Q: What does PBE0-D3(BJ)/SMD//B3LYP-D4 give for the aqueous cleavage of the P-O bond of PO(OH)2-OPO(OH)2 (a cluster model of phosphosilicate glass) by F⁻ (microsolvated by 3 extra waters, 1 mol/L etchant, associative route) (remark: this method missed its lab check; the change with temperature is unreliable)?
A: The log₁₀(k_TST/s⁻¹) per bond (80 °C, [etchant] = 1 M) is -1.8.

Q: What does harmonic transition-state theory on rev-vdW-DF2 give for the elementary step (CH3)2NNH2* → CH3N(CH2)NH2* + H* on F-covered Rh(111) with 9.9 preadsorbed F atoms per nm² (surface cell area 1.01 nm²) (remark: this method missed its lab check on clean surfaces' barriers; may be too fast, as any rise to the separated fragments isn't counted)?
A: The log10 of the forward rate coefficient in s⁻¹ at 200 °C is 9.3, the log10 of the forward rate coefficient in s⁻¹ at 300 °C is 9.8 and the log10 of the forward rate coefficient in s⁻¹ at 400 °C is 10.2.

Q: What does r2SCAN ΔSCF on r2SCAN+rVV10 geometries give for an N atom (in C4H11NSi; bonded to 2 C and Si, and to Ru of the surface) of reacted SiH3(NEt2) (split into C4H11NSi (on O and Ru) and 2 × H (on Ru)) on Ru(0001)-(2×2) with 0.25 ML of O in hcp sites (surface coverage 0.99 nm⁻²) (remark: not checked against measurements; other products may be lower)?
A: The core-level N 1s binding-energy shift (relative to N bonded to 2 C and Si in gaseous SiH3(NEt2), after adding the adsorbate-free surface's work function) is -0.22 eV, the initial-state part of the N 1s shift (relative to N bonded to 2 C and Si in gaseous SiH3(NEt2), after adding the adsorbate-free surface's work function) is 2.50 eV and the final-state (screening) part of the N 1s shift (relative to N bonded to 2 C and Si in gaseous SiH3(NEt2), after adding the adsorbate-free surface's work function) is -2.72 eV.

Q: What does harmonic transition-state theory on r2SCAN+rVV10//rev-vdW-DF2 give for the reaction Al(C2H5)3* → Al(C2H5)2* + C2H5* on Al-terminated Al3Ta(110) precovered with 5.7 Br per nm² (1.4 nm² cell) (remark: the same calculation in rev-vdW-DF2 missed its lab check on clean surfaces' barriers; an adsorbed state may be short-lived; the barrier may be far too high, as the path may not begin at the reactant's lowest pose; the layer rearranges into a higher form than its reference, and a lower one may exist; only an estimate, as no saddle converged; may be too fast, as any rise to the separated fragments isn't counted)?
A: The log10 of the forward rate coefficient in s⁻¹ at 200 °C is 6.6, the log10 of the forward rate coefficient in s⁻¹ at 300 °C is 7.8 and the log10 of the forward rate coefficient in s⁻¹ at 400 °C is 8.6.

Task: estimate the ωB97X-D3(BJ) result for the metathesis reaction TiHBr3 + BH3 → TiH2Br2 + BH2Br in the gas phase.
Answer: internuclear separation of the reacting Ti–Br bond in the first reactant 2.30 Å, Ti–Br Mayer bond order in the first reactant (reacting bond) 1.20, atomic charge of Ti in the first reactant from Hirshfeld population analysis 0.34 e, R_B–H (reacting bond in reactant 2) 1.20 Å, Mayer's bond order for the reacting boron-hydrogen bond in the second-listed reactant 0.98 and Hirshfeld (stockholder) charge of boron in the second reactant 0.18 e

Q: What does r2SCAN + T-matrix give for Ca_Zn in ZnInGaO4 (space group R3m) (ordered host, defect in charge state 0) (remark: not checked against measurements; the real, disordered material conducts heat much less well)?
A: The lowest frequency of resonant phonon scattering, identified from phase shifts, sharp or broad is 4.4 THz.

Q: What does HSE06 ΔSCF on r2SCAN+rVV10 geometries give for a surface Ga atom (bonded to 3 N, and to I of the adsorbate; level with the adsorbate-free surface's top heavy atom) beside reacted SiH2I2 (split into H2ISi (on Ga and N) and I (on Ga)) on clean GaN(10-10) surface (surface coverage 1.01 nm⁻²) (remark: its lab check passed, but had no case like this; other products may be lower)?
A: The Ga 2p3/2 relative binding energy (substrate line set to zero) is 0.93 eV.

Q: What does r2SCAN-D4//ωB97X-D3(BJ) give for the gas-phase silylation Ni(CH2CHCH2)Cp + SiHCl3 → Ni(SiCl3)Cp + CH3CHCH2 (remark: not checked against measurements; the saddle lies below the separated products; part of the path wasn't followed, so the barrier may be higher)?
A: The H(TS) − H(separated reactants) at 298 K on the singlet (S = 0) surface is 33.7 kJ mol⁻¹.